Calculated properties

tetragonal DyBi₂O₄Cl (#123); r2SCANh (remark: 4f levels left out); calculated band gap 2.48 eV
Y3Cu3Sb4 (I-43d); GGA-PBEsol; bulk modulus 87 GPa
GeSb2Se4 (R3m); HSE; calculated band gap 0.33 eV
tetragonal Ba₇Bi₃O₂(110) surface (#139); r²SCAN; surface energy 0.42 J/m²
orthorhombic Hg₂BeTe₃ (#44); r²SCAN; formation energy -0.26 eV per atom
rhombohedral Sc₆TeO₁₂ (#148); r²SCAN; volume 11.3 Å³ per atom
monoclinic NiP₂O₆ (nickel metaphosphate) (#15); r2SCAN+U; largest atomic moment 1.75 μB; magnetisation 0.00 T; lead of parallel spins over the best other order -1 meV per magnetic atom
orthorhombic TaNb₂Ga (#65); r²SCAN; bulk modulus 171 GPa
sulvanite-type copper tantalum telluride; HSEsol, of the electrons alone, at long wavelengths; birefringence 0.000; refractive index 2.791
monoclinic YTa₃O₉(101) surface (#11); r²SCAN; surface energy 0.84 J/m²
Ba3V2O3S4 (P63); r2SCAN+rVV10 (remark: the magnetic order is undecided); largest atomic moment 1.74 μB; magnetisation 0.09 T; lead of parallel spins over the best other order 0.0 meV per magnetic atom
MnCr2O8 (P-3); r2SCAN+U (remark: the magnetic order is undecided); largest atomic moment 2.53 μB; magnetisation 0.24 T; lead of parallel spins over the best other order 0.0 meV per magnetic atom
rhombohedral Sr₂Au₆Ge₃ (#167); r²SCAN; formation energy -0.43 eV per atom
ThHg6 (P4/mmm); r²SCAN; density 13.24 g/cm³; energy above competing phases 13 meV/atom; cohesive energy 1.40 eV/atom; states at Fermi level 0.44 per eV per atom
Sr(N3)2 (Fddd); r2SCAN with independent particles and HSE06's gap, at 589 nm; birefringence at 589 nm, if that lies below the direct gap 0.670; refractive index at 589 nm, if that lies below the direct gap 1.91
chalcopyrite copper indium telluride; r²SCAN; formation energy -0.36 eV per atom [experimental value: formation enthalpy -107.1 kJ/mol]
cubic MoPd₇ (#225); r²SCAN; shear modulus 68 GPa; Young's modulus 183 GPa
L21 Rh₂MnAl; Meep, on r2SCAN; wire-grid extinction ratio at 193 nm 14.7 dB; wire-grid transmittance at 193 nm 26 %
rhombohedral Sr₂IrGa (#160); r²SCAN; bulk modulus 29 GPa
monoclinic Cd₄GeSe₆ (#9); strained cells' levels (r2SCAN, without spin-orbit coupling); holes' deformation potential 1.4 eV
orthorhombic ordered Cs₀.₇₅K₀.₂₅S (#71); r2SCAN+rVV10; density 3.21 g/cm³; energy above competing phases 59 meV/atom; cohesive energy 3.04 eV/atom
monoclinic CoPO₄ (cobalt(III) phosphate) (#9); PBEsol+DMFT at 600 K with no U on the anions, paramagnetic, at long wavelengths; long-wave refractive index by DMFT 1.582
InGe3C3N (Pm), (010) surface; r²SCAN; ionization potential 4.83 eV
orthorhombic Ti₂CN (#74), wavelength: 633, thickness: 10; GGA-PBEsol; yellowness b* -8; chroma C* 8; share of sunlight that a flat surface absorbs 47 %; transmittance of daylight through a film 10 nm thick 46 %; width of the hyperbolic range of photon energy 0.00 eV; contrast of the reflectance between polarisations at 633 nm 2 points
Ba4Bi2I (I-42d); r2SCAN+rVV10; net magnetic moment 0.14 μB per atom
PrZnSbO (P4/nmm); Boltzmann equation in r2SCAN; share of the lattice thermal conductivity that is tunnelling between modes at 300 K by the Boltzmann equation in r2SCAN 3.00 %; ratio of the best direction's lattice thermal conductivity to the worst's at 300 K by the Boltzmann equation in r2SCAN 2.36; lattice thermal conductivity in its worst direction at 300 K by the Boltzmann equation in r2SCAN 1.88 W/(m K); mean width of the phonons, as a share of their frequency, at 300 K by the Boltzmann equation in r2SCAN 2.40 %; mean lattice thermal conductivity in r2SCAN at 300 K 3.58 W/(m K)
Bi2TiO5 (Cmc21); r2SCANh; calculated least direct gap 3.87 eV; calculated band gap with spin-orbit coupling 3.63 eV; density 7.31 g/cm³; energy above competing phases 13 meV/atom
wurtsalt ZnZrN2 (P3m1); r²SCAN; lattice thermal conductivity along a at 300 K by the Boltzmann equation in r2SCAN 8.24 W/(m K); lattice thermal conductivity along b at 300 K by the Boltzmann equation in r2SCAN 8.24 W/(m K); lattice thermal conductivity along c at 300 K by the Boltzmann equation in r2SCAN 7.34 W/(m K); free path beyond which half of the heat is carried at 300 K by the Boltzmann equation in r2SCAN 21.0 nm; mean lattice thermal conductivity with one isotope of each element at 300 K by the Boltzmann equation in r2SCAN 8.12 W/(m K); share of the heat-carrying phonons' scattering that is by four-phonon collisions at 300 K by the Boltzmann equation in r2SCAN 10.0 %
tetragonal HgPb₄ (#87), spin-orbit: if heavy; Eliashberg theory (on r2SCAN's linear response, with PBEsol's spin-orbit correction); superconducting temperature by isotropic Eliashberg theory in r2SCAN, with any correction for spin-orbit coupling 6.9 K; superconducting temperature by anisotropic Eliashberg theory in r2SCAN, with any correction for spin-orbit coupling 7.0 K; electron-phonon coupling λ 2.36; logarithmic mean energy of the phonons that couple 3.31 meV; Sommerfeld coefficient γ in r2SCAN, with any correction for spin-orbit coupling 19.30 mJ/(mol K²); London penetration depth without defects in r2SCAN, with any correction for spin-orbit coupling 57 nm
Sc2S3 (R-3); r2SCAN+rVV10; shear modulus 31 GPa; Young's modulus 82 GPa
Cu2AlBS4 (I-4), temperature: 100; r2SCAN+rVV10; lattice thermal conductivity along c at 100 K by the Boltzmann equation in r2SCAN 39.19 W/(m K)
cubic Sc₂RhGa (#225), spin-orbit: if heavy; r²SCAN; phonon-limited resistivity at 300 K along the best direction in r2SCAN, with any correction for spin-orbit coupling 24.63 μΩ cm; ratio of the highest to the lowest resistivity by direction in r2SCAN, with any correction for spin-orbit coupling 1.00; phonon-limited resistivity at 77 K by Ziman's formula in r2SCAN, with any correction for spin-orbit coupling 5.10 μΩ cm; rise of the phonon-limited resistivity with temperature at 300 K in r2SCAN, with any correction for spin-orbit coupling 0.347 % per K; Drude lifetime of the electrons at 300 K in r2SCAN, with any correction for spin-orbit coupling 7.1 fs; plasma energy in r2SCAN 5.29 eV